[HSE06 + spin-orbit coupling] In0.0625Al0.875Ga0.0625As/Zn0.375Cd0.0625Mg0.5625S0.75Se0.125Te0.125 on Ge(110) (remark: this method failed a lab check: barrier for electrons): band offset CBM(Zn₀.₃₇₅Cd₀.₀₆₂₅Mg₀.₅₆₂₅S₀.₇₅Se₀.₁₂₅Te₀.₁₂₅) − CBM(In₀.₀₆₂₅Al₀.₈₇₅Ga₀.₀₆₂₅As) = 0.031 eV
[r²SCAN+rVV10 with HSE06 band edges] K₃OI (110)/YF₃ (010) junction: band offset VBM(K₃OI) − VBM(YF₃) = 8.06 eV, band offset CBM(K₃OI) − CBM(YF₃) = 0.10 eV
[r²SCAN+rVV10] P63/mmc C(0001) on Imma Ca3GeO(110): shortest film–substrate distance = 2.33 angstrom, interface dipole (ID) = 1.70 eV
[r²SCAN+rVV10 with HSE06 band edges] Cmcm CaPtO3(010) on Fm-3m ZrO2(111): band offset VBM(CaPtO₃) − VBM(ZrO₂) = 0.77 eV, band offset CBM(CaPtO₃) − CBM(ZrO₂) = -1.11 eV
[r²SCAN+rVV10 with HSE06 band edges] K-ended KMgF₃ (001) with a W (110) overlayer: electron Schottky barrier = 5.75 eV
[r²SCAN+rVV10] PdGe (101) on an InTe (100) substrate: work of separation per unit area = 1.20 J m⁻², shortest film–substrate distance = 2.75 angstrom, contact potential difference = 0.24 eV
[r²SCAN+rVV10] YPt₃ (111) on a ScAlN₂ (100) [wurtzite (11-20)] substrate (remark: this method failed a lab check: work of separation): work of separation per unit area = 2.33 J m⁻²
[DFT-r2SCAN] chlorine interstitial at the Er₃Si₅(112̄1)/Si(001) interface, 1.69×10¹⁴ atoms/cm² (remark: another sort of site lies lower; a nearly equal site gives another shift; a lone dopant may differ; an idealized interface; this method failed its lab check): E_rel of an interstitial in bulk Si vs. the main interface site = 3.91 eV, energy of an interstitial at the interface relative to the main interface site = 0.00 eV, energy change on moving from the main interface site to an interstitial site in the interior of Er₃Si₅ = 2.00 eV, energy at the Si site in bulk Er₃Si₅ relative to the main interface site = 0.54 eV
[r²SCAN+rVV10] WN (0001) on a MgTe (112̄0) substrate (remark: this method failed a lab check: work of separation): work of separation per unit area = 1.80 J m⁻²
[r²SCAN with hybrid band edges] a-La₀.₈Ta₀.₂O₁.₇ on 4H-SiC (remark: a learned potential made the glass; this method failed a lab check: barrier for electrons): conduction band offset (La₀.₈Ta₀.₂O₁.₇ relative to 4H-SiC) = 0.454 eV
[DFT-r2SCAN] ScRu contact on 4H-SiC (0001̄): γ_int = 1.12 J m⁻²
[r²SCAN+rVV10] α-W (100) on a NbO (100) substrate: work of separation per unit area = 4.91 J m⁻², shortest film–substrate distance = 2.24 angstrom, contact potential difference = 1.41 eV
[HSE06 + spin-orbit coupling] AlAs/AlAs0.5625P0.4375 on GaAs(001): band offset CBM(AlAs₀.₅₆₂₅P₀.₄₃₇₅) − CBM(AlAs) = -0.210 eV, band offset VBM(AlAs) − VBM(AlAs₀.₅₆₂₅P₀.₄₃₇₅) = 0.152 eV, calculated band gap E_g of AlAs = 1.971 eV, calculated band gap E_g of AlAs₀.₅₆₂₅P₀.₄₃₇₅ = 1.914 eV
[r²SCAN+rVV10 with HSE06 band edges] NbTe₄ (111) on In₆WO₁₂ (0001) (remark: this method failed a lab check: a barrier's change between two metals on one substrate): electron Schottky barrier = 0.32 eV, hole Schottky barrier = 3.40 eV
[r²SCAN+rVV10] TaSi₂ (112̄1) with a Nb (110) overlayer: equilibrium interface separation d_eq = 2.03 angstrom
[r²SCAN+rVV10 with HSE06 band edges] SrZnF₄ (101)/rhombohedral Al₂O₃ (011̄2) junction: band offset VBM(SrZnF₄) − VBM(Al₂O₃) = -2.22 eV, band offset CBM(SrZnF₄) − CBM(Al₂O₃) = -2.76 eV